DFT results

According to r2SCAN+U+rVV10, Cu<sub>2</sub>Ca<sub>3</sub>O<sub>4</sub>Br<sub>2</sub> [I4/mmm] has a ⟨V<sub>Bader</sub>⟩(Ca) of 12.0 Å³, a ⟨V<sub>Bader</sub>⟩(Cu) of 10.1 Å³, a ⟨V<sub>Bader</sub>⟩(O) of 12.1 Å³ and a ⟨V<sub>Bader</sub>⟩(Br) of 34.2 Å³.
According to DFT-r2SCAN, Mn5Ru [Cmmm] has a ⟨V<sub>Bader</sub>⟩(Mn) of 13.1 Å³ and a ⟨V<sub>Bader</sub>⟩(Ru) of 19.5 Å³.
According to DFT-r2SCAN, Sn<sub>4</sub>Ti<sub>7</sub> [R-3m] has a ⟨V<sub>Bader</sub>⟩(Ti) of 13.5 Å³ and a ⟨V<sub>Bader</sub>⟩(Sn) of 29.2 Å³.
At the DFT-r2SCAN level, In<sub>2</sub>Ag<sub>5</sub>Mg [I4/mmm] shows a ⟨V<sub>Bader</sub>⟩(Mg) of 6.4 Å³, a ⟨V<sub>Bader</sub>⟩(Ag) of 20.4 Å³ and a ⟨V<sub>Bader</sub>⟩(In) of 20.4 Å³.
According to DFT-r2SCAN, SnIn<sub>2</sub>Pt<sub>3</sub> [Cmcm] has a ⟨V<sub>Bader</sub>⟩(Pt) of 22.9 Å³, a ⟨V<sub>Bader</sub>⟩(In) of 17.6 Å³ and a ⟨V<sub>Bader</sub>⟩(Sn) of 18.0 Å³.
According to DFT-r2SCAN, RhNi<sub>3</sub>Sc<sub>2</sub> [R-3m] has a ⟨V<sub>Bader</sub>⟩(Sc) of 10.8 Å³, a ⟨V<sub>Bader</sub>⟩(Ni) of 14.4 Å³ and a ⟨V<sub>Bader</sub>⟩(Rh) of 19.7 Å³.
At the DFT-r2SCAN level, filled skutterudite Ru<sub>4</sub>LaAs<sub>12</sub> shows a ⟨V<sub>Bader</sub>⟩(La) of 20.9 Å³, a ⟨V<sub>Bader</sub>⟩(Ru) of 16.5 Å³ and a ⟨V<sub>Bader</sub>⟩(As) of 18.8 Å³.
At the DFT-r2SCAN level, InGd<sub>3</sub>O<sub>6</sub> [Cmc2<sub>1</sub>] shows a ⟨V<sub>Bader</sub>⟩(Gd) of 14.5 Å³, a ⟨V<sub>Bader</sub>⟩(In) of 14.8 Å³ and a ⟨V<sub>Bader</sub>⟩(O) of 14.3 Å³.
At the r2SCAN+rVV10 level, Sr<sub>12</sub>As<sub>5</sub>N<sub>2</sub> [C2/m] shows a ⟨V<sub>Bader</sub>⟩(Sr) of 25.2 Å³, a ⟨V<sub>Bader</sub>⟩(As) of 54.1 Å³ and a ⟨V<sub>Bader</sub>⟩(N) of 23.7 Å³.
According to DFT-r2SCAN, RuBa<sub>2</sub>O<sub>5</sub> [P4/mmm] has a ⟨V<sub>Bader</sub>⟩(Ba) of 24.0 Å³, a ⟨V<sub>Bader</sub>⟩(Ru) of 8.9 Å³ and a ⟨V<sub>Bader</sub>⟩(O) of 14.4 Å³.
At the DFT-r2SCAN level, Sn<sub>4</sub>Cu<sub>2</sub>TiHf [P4mm] shows a ⟨V<sub>Bader</sub>⟩(Hf) of 16.0 Å³, a ⟨V<sub>Bader</sub>⟩(Ti) of 12.5 Å³, a ⟨V<sub>Bader</sub>⟩(Cu) of 14.8 Å³ and a ⟨V<sub>Bader</sub>⟩(Sn) of 23.9 Å³.
At the DFT-r2SCAN level, Rh<sub>3</sub>LaGe<sub>2</sub> [P6/mmm] shows a ⟨V<sub>Bader</sub>⟩(La) of 21.0 Å³, a ⟨V<sub>Bader</sub>⟩(Rh) of 18.5 Å³ and a ⟨V<sub>Bader</sub>⟩(Ge) of 14.3 Å³.
According to DFT-r2SCAN, TaLiH<sub>4</sub> [P4/mmm] has a ⟨V<sub>Bader</sub>⟩(Li) of 3.2 Å³, a ⟨V<sub>Bader</sub>⟩(Ta) of 13.8 Å³ and a ⟨V<sub>Bader</sub>⟩(H) of 7.0 Å³.
At the DFT-r2SCAN level, Ir<sub>3</sub>FeCa<sub>2</sub>Si<sub>4</sub> [P-4m2] shows a ⟨V<sub>Bader</sub>⟩(Ca) of 12.4 Å³, a ⟨V<sub>Bader</sub>⟩(Fe) of 13.7 Å³, a ⟨V<sub>Bader</sub>⟩(Ir) of 26.0 Å³ and a ⟨V<sub>Bader</sub>⟩(Si) of 12.2 Å³.
At the DFT-r2SCAN level, Rh<sub>5</sub>NbMg<sub>4</sub> [P4/mmm] shows a ⟨V<sub>Bader</sub>⟩(Mg) of 5.2 Å³, a ⟨V<sub>Bader</sub>⟩(Nb) of 12.7 Å³ and a ⟨V<sub>Bader</sub>⟩(Rh) of 23.6 Å³.
At the DFT-r2SCAN level, ZnPdNbTi [P4mm] shows a ⟨V<sub>Bader</sub>⟩(Ti) of 11.7 Å³, a ⟨V<sub>Bader</sub>⟩(Nb) of 19.5 Å³, a ⟨V<sub>Bader</sub>⟩(Pd) of 18.3 Å³ and a ⟨V<sub>Bader</sub>⟩(Zn) of 13.8 Å³.